Task: estimate the r²SCAN+rVV10 result for the Mo(C$_6$H$_6$)$_2$/RuO$_2$(110) adsorption system with a bare substrate (coverage 0.85 × 10¹⁴ cm⁻², molecular state) (remark: partly dissociated, with a bond stretched by over 18%; the slab's magnetism is unchecked; the slab's magnetism is probably much exaggerated; at best metastable, as a reacted form is lower in r2SCAN+rVV10).
Answer: magnitude of the adsorbate's Hirshfeld spin moment 0.27 μB